Formula; Space group; System; Functional; Remark; Result
Sc4InN5; C2/m; +1.6% uniaxial strain along [001]; PET-OMat-S+D3(BJ) (machine-learned potential); -; "energy relative to the unstrained cell 3.199 meV/atom; uniaxial stress, positive in tension 5.568 GPa"
InGaAl4P6; C222; uniaxial strain ∥ [010]: +1.5%; GFN1-xTB (tight binding); -; "energy relative to the unstrained cell 0.964 meV/atom; uniaxial stress, positive in tension 0.939 GPa"
NbWSi4; Amm2; -1.2% biaxial strain in the (010) plane; GGA-PBE; doubtful; energy relative to the unstrained cell 4.080 meV/atom
BaPb2Sn3O9; P4/mmm; +4.5% uniaxial strain along [110], other dimensions held; GGA-PBEsol; -; "energy relative to the unstrained cell 20.93 meV/atom; uniaxial stress, positive in tension 10.81 GPa"